melt-quenched amorphous InGaZnO4 (quench rate 270 K/ps), In atom (bonded to 5 O at 2.05 to 2.34 Å), defect-free, quenched sample 5 by r2SCAN with semicore states (remark: such values missed their lab check, which had only other elements; a learned potential made the glass) -> ¹¹⁵In quadrupolar coupling constant C_Q 189 MHz
In-Ga-O in the amorphous phase (In:Ga at. ratio 1:1), In atom (bonded to 5 O; 3.65 Å from the defect) at an O vacancy (charge +2; the missing O was bonded to 2 In and 1 Ga; nearest metals In at 2.2 Å, In at 2.2 Å, Ga at 2.3 Å, Ga at 3.5 Å and Ga at 3.5 Å) by LAK on r2SCAN geometries (remark: such values missed their lab check, which had only other elements; a learned potential made the glass) -> ¹¹⁵In quadrupolar coupling constant C_Q -216 MHz
amorphous indium gallium zinc oxide with an atomic ratio of In:Ga:Zn = 4:1:1, In atom (bonded to 5 O; 3.14 Å from the defect) at interstitial H (charge +1; as a hydroxyl; nearest metals In at 2.7 Å, In at 2.7 Å, In at 2.8 Å, In at 3.0 Å and In at 3.1 Å) by r2SCAN (remark: such values missed their lab check, which had only other elements; a learned potential made the glass; the structure isn't a minimum in HSE06; includes a lasting rearrangement of the glass; the sign means little, as η is near 1) -> ¹¹⁵In quadrupolar coupling constant C_Q -352 MHz, asymmetry parameter η of the electric field gradient tensor 0.91
amorphous In2O3, In atom (with a share of the trapped electrons; neighbours O at 2.05, 2.10, 2.24 and 2.38 Å; nearest metal In at 2.89 Å; 2.71 Å from the defect) at interstitial H (charge -1; as a hydroxyl; nearest metals In at 2.7 Å, In at 2.7 Å, In at 2.8 Å, In at 3.0 Å and In at 3.1 Å) by r2SCAN (remark: such values missed their lab check, which had only other elements; a learned potential made the glass; it may ionize in a larger cell; metals trap two of the electrons, and in HSE06 such forms are almost never as stable as charge +1) -> ¹¹⁵In quadrupolar coupling constant C_Q 237 MHz, asymmetry parameter η of the electric field gradient tensor 0.39
In-Zn-O in the amorphous phase (In:Zn at. ratio 1:1), In atom (bonded to 5 O; to 6 O without the defect; 2.49 Å from the defect) at an O vacancy (charge +2; the missing O was bonded to 1 In and 3 Zn; nearest metals Zn at 2.3 Å, Zn at 2.3 Å, Zn at 2.5 Å, In at 2.5 Å and Zn at 3.0 Å) by LAK on r2SCAN geometries (remark: such values missed their lab check, which had only other elements; a learned potential made the glass) -> ¹¹⁵In quadrupolar coupling constant C_Q -162 MHz
amorphous indium gallium zinc oxide with an atomic ratio of In:Ga:Zn = 2:1:1, In atom (with a share of the trapped electrons; neighbours O at 2.12, 2.20, 2.27, 2.31 and 2.48 Å; nearest metal In at 2.91 Å; 4.33 Å from the defect) at interstitial H (charge -1; as a hydroxyl; nearest metals Zn at 2.1 Å, Zn at 2.3 Å, Ga at 2.3 Å, In at 2.7 Å and In at 3.0 Å) by r2SCAN (remark: such values missed their lab check, which had only other elements; a learned potential made the glass; it may ionize in a larger cell; metals trap two of the electrons, and in HSE06 such forms are almost never as stable as charge +1) -> ¹¹⁵In quadrupolar coupling constant C_Q -193 MHz, asymmetry parameter η of the electric field gradient tensor 0.34
amorphous indium gallium zinc oxide with an atomic ratio of In:Ga:Zn = 10:1:1, In atom (bonded to 5 O; 3.22 Å from the defect) at an O vacancy holding one H (charge -1; as H on metal; the missing O was bonded to 4 In; nearest metals In at 2.2 Å, In at 2.4 Å, In at 2.5 Å, In at 2.6 Å and In at 2.6 Å) by HSE06 on r2SCAN geometries (remark: such values missed their lab check, which had only other elements; a learned potential made the glass; it may ionize in a larger cell; metals trap two of the electrons, and in HSE06 such forms are almost never as stable as charge +1) -> ¹¹⁵In quadrupolar coupling constant C_Q 394 MHz
amorphous indium gallium zinc oxide with an atomic ratio of In:Ga:Zn = 2:2:1, In atom (bonded to 6 O; 4.00 Å from the defect) at interstitial H (charge -1; as H on metal; nearest metals Ga at 1.6 Å, In at 2.7 Å, Zn at 2.8 Å, In at 3.1 Å and Ga at 3.5 Å) by r2SCAN (remark: such values missed their lab check, which had only other elements; a learned potential made the glass; usually not the lowest form at this charge; includes a lasting rearrangement of the glass) -> ¹¹⁵In quadrupolar coupling constant C_Q 241 MHz, asymmetry parameter η of the electric field gradient tensor 0.82
amorphous indium gallium zinc oxide with an atomic ratio of In:Ga:Zn = 4:2:3, In atom (neighbours O at 2.12, 2.22, 2.23, 2.24 and 2.60 Å; H at 1.87 Å; nearest metal Zn at 3.36 Å; 1.87 Å from the defect) at interstitial H (charge -1; as H on metal; nearest metals In at 1.9 Å, In at 1.9 Å, Zn at 3.5 Å, Zn at 3.5 Å and In at 3.6 Å) by HSE06 on r2SCAN geometries (remark: such values missed their lab check, which had only other elements; a learned potential made the glass; usually not the lowest form at this charge; includes a lasting rearrangement of the glass) -> ¹¹⁵In quadrupolar coupling constant C_Q -180 MHz, asymmetry parameter η of the electric field gradient tensor 0.60
In-Zn-O in the amorphous phase (In:Zn at. ratio 5:1), In atom (bonded to 5 O; 3.66 Å from the defect) at an O vacancy holding one H (charge -1; as H on metal; the missing O was bonded to 3 In; nearest metals In at 1.9 Å, In at 2.0 Å, In at 2.4 Å, In at 2.7 Å and Zn at 4.0 Å) by LAK on r2SCAN geometries (remark: such values missed their lab check, which had only other elements; a learned potential made the glass; the structure isn't a minimum in HSE06; it may ionize in a larger cell; metals trap two of the electrons, and in HSE06 such forms are almost never as stable as charge +1) -> ¹¹⁵In quadrupolar coupling constant C_Q -217 MHz
amorphous indium gallium zinc oxide with an atomic ratio of In:Ga:Zn = 3:1:2, In atom (bonded to 6 O; to 5 O without the defect; 2.58 Å from the defect) at interstitial H (charge +1; as a hydroxyl; nearest metals Zn at 2.5 Å, Ga at 2.5 Å, In at 2.6 Å, In at 2.8 Å and In at 2.9 Å) by LAK on r2SCAN geometries (remark: such values missed their lab check, which had only other elements; a learned potential made the glass) -> ¹¹⁵In quadrupolar coupling constant C_Q 280 MHz
In-Ga-O in the amorphous phase (In:Ga at. ratio 2:1), In atom (bonded to 5 O at 2.03 to 2.39 Å), defect-free, quenched sample 1 by r2SCAN with semicore states (remark: such values missed their lab check, which had only other elements; a learned potential made the glass) -> ¹¹⁵In quadrupolar coupling constant C_Q -196 MHz
amorphous In-Ga-Zn oxide (In:Ga:Zn = 1:1:2), In atom (bonded to 5 O; 3.65 Å from the defect) at interstitial H (charge +1; as a hydroxyl; nearest metals Zn at 2.3 Å, In at 2.6 Å, In at 2.8 Å, Ga at 2.8 Å and Zn at 3.3 Å) by HSE06 on r2SCAN geometries (remark: such values missed their lab check, which had only other elements; a learned potential made the glass) -> ¹¹⁵In quadrupolar coupling constant C_Q -255 MHz
amorphous indium gallium zinc oxide with an atomic ratio of In:Ga:Zn = 5:1:3, In atom (bonded to 5 O; 2.36 Å from the defect) at an O vacancy (charge +2; the missing O was bonded to 2 In and 2 Zn; nearest metals In at 2.4 Å, Zn at 2.5 Å, Zn at 2.5 Å, In at 2.7 Å and Zn at 3.0 Å) by LAK on r2SCAN geometries (remark: such values missed their lab check, which had only other elements; a learned potential made the glass) -> ¹¹⁵In quadrupolar coupling constant C_Q 236 MHz